Simulation summary

Formula, Symmetry, System, Method, Remark, Result
gaseous MoO2(OMe), -, name: methoxodioxomolybdenum, binary-encounter-Bethe (BEB) theory on G0W0 levels//ωB97X-D3(BJ), not checked against measurements, electron-impact TICS at 10 eV 0.0654 Å²; electron-impact TICS at 12 eV 0.299 Å²; electron-impact TICS at 15 eV 1.44 Å²; electron-impact TICS at 20 eV 3.96 Å²; electron-impact TICS at 30 eV 7.70 Å²; electron-impact TICS at 50 eV 11.1 Å²
ScAl3, "Pm-3m, cubic", "silicon atoms randomly occupying aluminum lattice sites, 2.9 defects per 100 lattice sites, i.e. 4% of the Al sublattice, static lattice, directionally averaged", r²SCAN + Kubo-Greenwood on PBEsol geometries, "over 15% unsure, as the sampled cells differ; the extrapolation to zero broadening is over 20% unsure", residual resistivity ρ0 4.5 μΩ cm; residual resistivity per unit defect concentration 1.6 μΩ cm per % of sites
Al, "Fm-3m, cubic", "(111) cleavage through a layer of substitutional Ir on Al sites, Γ_Ir = 3.63 nm⁻² (1 per 4 primitive 2D cells), cell charge q = 0, cleavage between atomic planes spaced by 2.30 Å, pre-cleavage state with Ir in the host", DFT-r2SCAN, estimated from the stress that remains, elongation along the sheet normal -0.14 Å
gaseous In(AsH3), -, name: (arsine)indium, binary-encounter-Bethe (BEB) theory on G0W0 levels//ωB97X-D3(BJ), not checked against measurements, peak position of the electron-impact ionization cross section 54 eV
amorphous Ga-Zn oxide (Ga:Zn = 5:1), -, "Ga atom (neighbours O at 1.82, 1.84, 1.86 and 1.87 Å; nearest metal Zn at 2.76 Å; 3.96 Å from the defect) at an O vacancy (charge +2; the missing O was bonded to 2 Ga and 1 Zn; nearest metals Zn at 2.2 Å, Ga at 2.4 Å, Ga at 2.9 Å, Zn at 3.3 Å and Ga at 3.3 Å)", DFT-r2SCAN, "not checked against measurements; a learned potential made the glass; includes a lasting rearrangement of the glass; without the cell's charged background, about 0.2 eV higher per unit of positive charge; with the core hole its sign may differ", "Ga 1s binding energy shift without final-state effects, relative to the Ga average in the defect-free film 0.28 eV; initial-state Ga 1s core-level binding energy shift relative to the same atom in the defect-free structure 0.62 eV"
amorphous Zn2SiO4, -, "reaction Si-O + CH3OH → Si-OCH3 + H-O of one molecule with one Si-O bond, at one 1.62 Å bond picked as typical, with the attacked Si bonded to 4 O, and the leaving O to 1 Si and 2 Zn at angles of 120° and 141° to the bond", r²SCAN+rVV10, "a learned potential made the glass; other bonds change too; rough, as the saddle's unstable mode wasn't resolved; leaves out any barrier to the bond's final parting", transition-state ΔZPE with respect to the free molecule and the bare glass 0.08 eV
TiSi2, "Cmcm, orthorhombic", "Au diffusion by exchange with a vacancy, Si-site substitution plus Si vacancy, a < c < b cell convention", DFT-r2SCAN, this method missed its lab check, Q at fixed vacancy concentration 1.26 eV
AlN, -, "complex of Hf at the Al position and Ga at the Al position (Hf_{Al}–Ga_{Al}), charge 0, spin 1/2, about C1 symmetry, nucleus: Hf with 5 N at 2.02 to 2.94 Å, part of the defect and with the most spin", DD-PBE0 on HSE06 geometries, -, Voronoi spin population of the atom 0.322 electrons
W(NH2)3Cl3 + NH3 → W(NH2)4Cl2 + HCl (gas-phase protonolysis), -, -, ωB97M-V//ωB97X-D3(BJ) (ωB97X-V for some structures), -, "transmission coefficient κ (Eckart tunneling, highest TS, 100 °C) 1; transmission coefficient κ (Eckart tunneling, highest TS, 200 °C) 1; transmission coefficient κ (Eckart tunneling, highest TS, 300 °C) 1; transmission coefficient κ (Eckart tunneling, highest TS, 400 °C) 1"
MoN, Pnma, "interstitial Br, another low site, Br takes a site of N and pushes that atom out, Br next to 6 Mo and 9 N, host N displaced off the lattice sites, 0.12 Å from the nearest ideal N site", DFT-r2SCAN, -, q_Bader(Br) -0.63 e; volume of the Br atom's Bader basin 15.0 Å3
reaction CoCp(CO)2* → Co(cyclo[CCHCHCHCH])(CO)2* + H* on Co/Si-terminated CoSi(100) precovered with 20.5 Co per nm², -, A = 1.56 nm², harmonic transition-state theory on optB88-vdW//rev-vdW-DF2, "the same calculation in rev-vdW-DF2 missed its lab check on clean surfaces' barriers; may be too fast, as any rise to the separated fragments isn't counted", common logarithm of the reaction probability per molecule striking the surface from the gas at 300 °C 0.0
layered hexagonal (held flat) AlN with Be on 8.33% of the cation sites and Ti on 8.33% of the cation sites, -, "stress-free, one quasi-random Al40Be4Ti4N48 cell", DFT-r2SCAN, not checked against measurements, unit-cell edge length a 3.275 Å; unit-cell edge c 4.192 Å
GaN, -, "complex of Sc at the Ga position and Fe at the Ga position (Sc_{Ga}–Fe_{Ga}), charge 0, spin 5/2, about C1 symmetry, nucleus: Ga with 4 N at 1.94 to 1.96 Å, 3.2 Å from the atom with the most spin", r²SCAN on HSE06 geometries, the isotropic part lacks core polarization; in a test radical the isotropic part was over 25% off the all-electron value, Fermi contact term for ⁶⁹Ga 8.14 MHz; Ga-69 dipolar hyperfine constant A_dip (A∥ = A_iso + 2A_dip) 1.21 MHz
"OH/H-terminated Si(100)-(2×1) (one of each per dimer, all OH on the same side of the dimer row)", -, "Cl atom (bonded to Nb; Cl-Nb 2.33 Å; one of 4 alike) of intact adsorbed NbCl5, at a coverage of 0.85/nm²", r²SCAN on r²SCAN+rVV10 geometries, "the surface is metastable, as it has a lower form", net Bader charge of the chlorine atom in the ground state -0.51 e; highest minus lowest initial-state Cl 2p3/2 core-level shift (CLS) among like atoms 0.13 eV
SiHF3* on Si-terminated ZrSi2(021) (c < a < b), -, -, rev-vdW-DF2, this method missed its lab check, energy of adsorption (negative = exothermic) -0.21 eV; formation energy w.r.t. HF(g) + SiH4(g) + H2(g) -4.12 eV
rutile SnO2, -, "Cr at the Sn position (Cr_{Sn}), charge +2, spin 1, about C2v symmetry, nucleus: Cr with 6 O at 1.67 to 2.26 Å, part of the defect and with the most spin", DFT-HSE06, not checked against measurements, ⁵³Cr quadrupolar coupling constant CQ -44.7 MHz; EFG asymmetry parameter η 0.09
orthorhombic Hf0.5Zr0.5O2(100) on amorphous SiO2, -, Zr atom (bonded to 6 O at 2.13 to 2.74 Å; 1.7 Å from the defect's centre; 3.8 Å into the orthorhombic Hf0.5Zr0.5O2 from the interface) at an O vacancy (charge -2; 3.0 Å into the orthorhombic Hf0.5Zr0.5O2 from the interface) in a stack, HSE06 ΔSCF, atoms' shifts narrowly missed their lab check; one small model of the interface; the alloy is an ordered stand-in, Zr 3d chemical shift relative to the same atom in the absence of the defect -2.64 eV
α-cristobalite SiO2(101) with 4.9 single silanols per nm², -, "band of the O-H stretch of OH bonded to Hf (one mode per cell) at the reacting site before the step O-HfCl2(OH)* + H2O → O-HfCl(OH)2* + HCl (earlier: HfCl4 binds at O-H and loses Cl as HCl, then H2O replaces the grafted group's Cl with OH, releasing HCl), 1.6 nm² cell", r²SCAN+rVV10, such values missed their lab check in r2SCAN+rVV10, ν̃_harm 3805 cm⁻¹; anharmonic frequency (Morse estimate) 3621 cm⁻¹; vibrational wavenumber in the harmonic approximation with hydrogen exchanged for deuterium 2769 cm⁻¹
"H/Ru(0001) (1 ML, fcc hollow)", -, "Si atom (bonded to 4 H, and to 3 Ru of the surface) of intact adsorbed SiH3, at a coverage of 0.99/nm²", RPBE ΔSCF on r²SCAN+rVV10 geometries, not checked against measurements; a bond of the surface opens, XPS chemical shift of Si 2p3/2 vs. Si bonded to 4 H in SiH4(g) (adsorbate-free surface work function added) -2.27 eV
V_Mo near the a-SiO2/1L-MoS2 interface, -, "distance 3.1 Å from interface 1 into the MoS2 monolayer, site bonded to 6 S atoms", TASK, one site in one model; includes a wider rearrangement of the stack; the carrier is trapped on other atoms nearby; a broken-symmetry spin state; the same calculation in HSE06 missed its lab check, defect level (0/-1) above the valence band edge of monolayer MoS2 1.10 eV; defect level (-1/-2) above the valence band edge of monolayer MoS2 1.28 eV
a free-standing (-111) film of 6 cation layers cut from monoclinic (P21/c) Hf0.5Zr0.5O2, -, "Hf and Zr in alternate planes, bare, doped with 1 Ta for Hf and 1 N for O per 44 Å² cell, dopants in the outermost cation layer", r²SCAN+rVV10, this method missed its lab check, "segregation energy relative to the film centre, negative if favourable -0.433 eV per Ta"
gaseous Ta(CH2SiMe3)Cl4, -, name: tetrachloro(trimethylsilylmethyl)tantalum, ωB97M-V//ωB97X-D3(BJ), not checked against measurements; the ion is at best metastable, adiabatic ionization energy 9.12 eV
clean (2×2)-reconstructed InAs(111)B surface, -, "reaction SiH4(g) → SiH3* + H* (dissociative adsorption) at two atoms of one trimer (bare As and bare As), surface supercell of 1.92 nm²", transition-state theory on r²SCAN+rVV10, this method missed its lab check on barriers, "log10 of the gas-surface reaction rate in s⁻¹ per free site at a reactant gas pressure of 1 Torr and 400 °C -9.1; log10 of the gas-surface reaction rate in s⁻¹ per free site at a reactant gas pressure of 1 Torr and 550 °C -6.8; log10 of the gas-surface reaction rate in s⁻¹ per free site at a reactant gas pressure of 1 Torr and 700 °C -5.2; log10 of the surface reaction rate constant in s⁻¹, starting from the adsorbed state, at 400 °C -2.2; log10 of the surface reaction rate constant in s⁻¹, starting from the adsorbed state, at 550 °C 0.4"
amorphous Si3N4 with NH2 and NH (rearranged configuration), -, "one impact of a neutral 25 eV Ne atom, incidence: normal, impact parameters: 1.12 Å (N, 4.2 Å deep) and 0.41 Å (Si, 5.2 Å deep), slab temperature: 0 K, depth origin: topmost host atom, positive downward", r²SCAN molecular dynamics, "one trajectory, not a mean; a learned potential made the glass", depth of the incident particle at 147.4 fs 0.02 Å
"transfer of one H atom from adsorbed cyclo[C(CHC)CHCHCHCH] to the surface, giving cyclo[C(CHC)CCHCHCH]*, on the aluminum-terminated (10-11) facet of Ni2Al3", -, -, rev-vdW-DF2, not checked against measurements, reaction energy for separately adsorbed reactants and products 0.26 eV
HfAl3, "I4/mmm, tetragonal", "freestanding [001]-oriented nanowire, 0.63 nm in diameter,, D0_22, 16-atom repeat unit (Al12Hf4)", PBEsol on rescaled r²SCAN geometries, not checked against measurements; partly reconstructed from the ideal cut, "formation energy per atom relative to the parent bulk crystal at 0 K 1.323 eV/atom; energy relative to bulk, normalised to the nominal surface area (T = 0 K) 1.95 J m⁻²"
amorphous In-Zn oxide (In:Zn = 5:1), -, "In atom (bonded to 6 O at 2.10 to 2.22 Å), defect-free, quenched sample 3", HSE06 on r²SCAN geometries, "such values missed their lab check, which had only other elements; a learned potential made the glass", C_Q(¹¹⁵In) -156 MHz
acid–base equilibrium [Bi(C2HO4)(H2O)6]²⁺ ⇌ H⁺ + [Bi(C2O4)(H2O)6]⁺ in aqueous medium, -, "ligand, in any protonation state: oxalate", ωB97M-V/SMD//B3LYP-D4 with 12 explicit outer waters, this method missed its lab check; the method's mean absolute error on like measurements is 1.6 log units, −log Ka at 25 °C -3.0; standard reaction free energy ΔG° at 25 °C -17.0 kJ/mol
the reaction CH3CH(CH3)OH* → CH3C(CH3)OH* + H* on Pt(111), -, -, RPBE//rev-vdW-DF2, not checked against measurements, reaction energy for separately adsorbed reactants and products 0.10 eV
titanium at the coincidence-lattice interface of iridium (111) with the tantalum-terminated (0001) face of WC-type TaN, -, "substitution at the most compressed Ir site, coverage one solute per 1.02 nm², 16 and 13 surface cells matched, relative rotation 13.9°, TaN strained 2.7% and 2.7%", DFT-r2SCAN, "not checked against measurements; an idealized interface, with no sites tried inside the TaN", segregation energy ΔE_seg from a bulk Ir substitutional site (negative if bound) 0.31 eV
Si3N4/Al0.25Ga0.75N stack with interfaces on the polar Al0.25Ga0.75N faces, -, Al atom (bonded to 3 N at 1.89 to 1.95 Å; 1.8 Å from the defect's centre; 5.8 Å into the Al0.25Ga0.75N from the interface at the metal face (0001) of Al0.25Ga0.75N) at an N vacancy (charge 0; spin moment 1 μB; 5.8 Å into the Al0.25Ga0.75N from the interface at the N face (000-1) of Al0.25Ga0.75N) in a stack, PBEsol ΔSCF on HSE06 geometries, atoms' shifts narrowly missed their lab check; one small model of the interface; the mean of any spin-split line; the frozen core made Al's shifts 12% off in test molecules, shift in the aluminum 2p core-electron binding energy from its mean inside the pristine Al0.25Ga0.75N 0.00 eV
monoclinic Ga2O3, -, "Li at the Ga position (Li_{Ga}), charge +1, spin 3/2, on the Ga site with 4 O at a mean 1.84 Å, about Cs symmetry, nucleus: Ga with 4 O at 1.82 to 1.89 Å, 3.54 Å from the atom with the most spin, mean of 2 alike", DFT-HSE06, the ground state is unsure; the isotropic part lacks core polarization, smallest-magnitude principal value of the ⁶⁹Ga hyperfine tensor -25.1 MHz; ⁶⁹Ga A-tensor eigenvalue of intermediate magnitude -26.1 MHz; principal value of A(⁶⁹Ga) with the greatest magnitude -26.6 MHz